Q: What does HSE06 give for interstitial Ru in rutile TiO2 in P42/mnm?
A: The distance from the Ru atom to its nearest neighbour, O (charge +6) is 1.76 Å, the distance from the Ru atom to its nearest neighbour, O (charge +5) is 1.87 Å, the distance from the Ru atom to its nearest neighbour, O (charge +4) is 1.88 Å, the distance from the Ru atom to its nearest neighbour, O (charge +3) is 1.98 Å, the distance from the Ru atom to its nearest neighbour, O (charge +2) is 1.99 Å and the distance from the Ru atom to its nearest neighbour, O (charge +1) is 2.00 Å.

Q: What does HSE06 give for a substitutional Ru impurity at the Pb site in rhombohedral Pb2ZrTiO6 (PZT 50/50) in R3m (on the 3a site with 9 O neighbours at a mean 2.77 Å) (remark: this charge state isn't settled)?
A: The distance from the Ru atom to its nearest neighbour, O (charge 0) is 2.02 Å, the displacement of the Ru atom from the lattice site (charge 0) is 1.37 Å, the distance from the Ru atom to its nearest neighbour, O (charge -1) is 2.04 Å, the displacement of the Ru atom from the lattice site (charge -1) is 1.51 Å, the distance from the Ru atom to its nearest neighbour, O (charge -2) is 2.11 Å and the displacement of the Ru atom from the lattice site (charge -2) is 2.04 Å.

Task: estimate the HSE06 result for Ru on Y's site in YAG (Y3Al5O12) in Ia-3d.
Answer: distance from the Ru atom to its nearest neighbour, O (charge -1) 2.35 Å, displacement of the Ru atom from the lattice site (charge -1) 0.01 Å, distance from the Ru atom to its nearest neighbour, O (charge -2) 2.09 Å, displacement of the Ru atom from the lattice site (charge -2) 0.97 Å, distance from the Ru atom to its nearest neighbour, O (charge -3) 2.12 Å and displacement of the Ru atom from the lattice site (charge -3) 1.07 Å

Q: What does HSE06 give for an interstitial Ru atom in macedonite (PTO)?
A: The distance from the Ru atom to its nearest neighbour, O (charge +4) is 1.90 Å, the distance from the Ru atom to its nearest neighbour, O (charge +3) is 1.90 Å, the distance from the Ru atom to its nearest neighbour, O (charge +2) is 1.97 Å, the distance from the Ru atom to its nearest neighbour, O (charge +1) is 2.05 Å and the distance from the Ru atom to its nearest neighbour, O (charge 0) is 2.06 Å.

Q: What does r2SCAN give for an interstitial Ru atom in A-type lanthana?
A: The distance from the Ru atom to its nearest neighbour, O (charge +6) is 1.91 Å, the distance from the Ru atom to its nearest neighbour, O (charge +5) is 1.98 Å, the distance from the Ru atom to its nearest neighbour, O (charge +3) is 2.13 Å, the distance from the Ru atom to its nearest neighbour, O (charge +2) is 2.18 Å, the distance from the Ru atom to its nearest neighbour, O (charge +1) is 2.20 Å and the distance from the Ru atom to its nearest neighbour, O (charge 0) is 2.11 Å.

Q: What does HSE06 give for a substitutional Ru impurity at the Li site in ferroelectric lithium niobate (remark: this charge state isn't settled)?
A: The distance from the Ru atom to its nearest neighbour, O (charge +4) is 1.92 Å, the displacement of the Ru atom from the lattice site (charge +4) is 0.19 Å, the distance from the Ru atom to its nearest neighbour, O (charge +3) is 1.94 Å, the displacement of the Ru atom from the lattice site (charge +3) is 0.23 Å, the distance from the Ru atom to its nearest neighbour, O (charge +2) is 2.00 Å and the displacement of the Ru atom from the lattice site (charge +2) is 0.28 Å.

Task: estimate the r2SCAN result for an interstitial Ru atom in cuprite (copper(I) oxide).
Answer: distance from the Ru atom to its nearest neighbour, O (charge -1) 2.05 Å

Q: What does HSE06 give for an interstitial Ru atom in tetragonal HfSiO4 (hafnium silicate) in I41/amd?
A: The distance from the Ru atom to its nearest neighbour, O (charge +4) is 1.94 Å, the distance from the Ru atom to its nearest neighbour, O (charge +3) is 1.98 Å, the distance from the Ru atom to its nearest neighbour, O (charge +2) is 2.03 Å, the distance from the Ru atom to its nearest neighbour, O (charge +1) is 2.04 Å, the distance from the Ru atom to its nearest neighbour, O (charge 0) is 2.02 Å and the distance from the Ru atom to its nearest neighbour, O (charge -2) is 2.05 Å.

Q: What does DD-RSH-CAM give for a substitutional Ru impurity at the Ta site in B-tantala?
A: The distance from the Ru atom to its nearest neighbour, O (charge +3) is 1.70 Å, the displacement of the Ru atom from the lattice site (charge +3) is 0.29 Å, the distance from the Ru atom to its nearest neighbour, O (charge +1) is 1.86 Å, the displacement of the Ru atom from the lattice site (charge +1) is 0.17 Å, the distance from the Ru atom to its nearest neighbour, O (charge 0) is 1.78 Å and the displacement of the Ru atom from the lattice site (charge 0) is 0.11 Å.

Q: What does r2SCAN give for Ru on Ti's site in tetragonal BaTiO3 in P4mm (remark: the perfect host is probably unstable at 0 K)?
A: The distance from the Ru atom to its nearest neighbour, O (charge +1) is 1.90 Å, the displacement of the Ru atom from the lattice site (charge +1) is 0.11 Å, the distance from the Ru atom to its nearest neighbour, O (charge 0) is 1.94 Å, the displacement of the Ru atom from the lattice site (charge 0) is 0.11 Å, the distance from the Ru atom to its nearest neighbour, O (charge -1) is 2.04 Å and the displacement of the Ru atom from the lattice site (charge -1) is 0.12 Å.

Q: What does DD-RSH-CAM give for an interstitial Ru atom in t-zirconium dioxide (remark: this charge state isn't settled)?
A: The distance from the Ru atom to its nearest neighbour, O (charge +6) is 1.88 Å, the distance from the Ru atom to its nearest neighbour, O (charge +3) is 1.98 Å, the distance from the Ru atom to its nearest neighbour, O (charge +2) is 2.03 Å, the distance from the Ru atom to its nearest neighbour, O (charge +1) is 2.02 Å and the distance from the Ru atom to its nearest neighbour, O (charge 0) is 2.02 Å.

Q: What does r2SCAN give for an interstitial Ru atom in trigonal yttrium oxyfluoride?
A: The distance from the Ru atom to its nearest neighbour, O (charge +5) is 1.98 Å, the distance from the Ru atom to its nearest neighbour, O (charge +4) is 2.03 Å, the distance from the Ru atom to its nearest neighbour, O (charge +3) is 2.12 Å, the distance from the Ru atom to its nearest neighbour, O (charge +2) is 2.16 Å, the distance from the Ru atom to its nearest neighbour, O (charge +1) is 2.18 Å and the distance from the Ru atom to its nearest neighbour, O (charge 0) is 2.36 Å.

Q: What does DD-RSH-CAM give for an interstitial Ru atom in ferroelectric orthorhombic hafnia (remark: this charge state isn't settled)?
A: The distance from the Ru atom to its nearest neighbour, O (charge +6) is 1.87 Å.

Task: estimate the HSE06 result for a substitutional Ru impurity at the Li site in ferroelectric lithium tantalate in R3c.
Answer: distance from the Ru atom to its nearest neighbour, O (charge +2) 2.00 Å, displacement of the Ru atom from the lattice site (charge +2) 0.33 Å, distance from the Ru atom to its nearest neighbour, O (charge +1) 2.08 Å, displacement of the Ru atom from the lattice site (charge +1) 0.40 Å, distance from the Ru atom to its nearest neighbour, O (charge -1) 2.08 Å and displacement of the Ru atom from the lattice site (charge -1) 0.40 Å

Q: What does DD-RSH-CAM give for a substitutional Ru impurity at the Al site in corundum (aluminum oxide)?
A: The distance from the Ru atom to its nearest neighbour, O (charge 0) is 2.00 Å, the displacement of the Ru atom from the lattice site (charge 0) is 0.04 Å, the distance from the Ru atom to its nearest neighbour, O (charge -1) is 2.06 Å, the displacement of the Ru atom from the lattice site (charge -1) is 0.08 Å, the distance from the Ru atom to its nearest neighbour, O (charge -2) is 2.10 Å and the displacement of the Ru atom from the lattice site (charge -2) is 0.04 Å.